[r2SCAN-L] HfNb2Mo3 [P4/mmm], Sc substituting for Nb, 1 in 8: electronic density of states near the Fermi level (within about 0.4 eV) = 1.172 states/eV per atom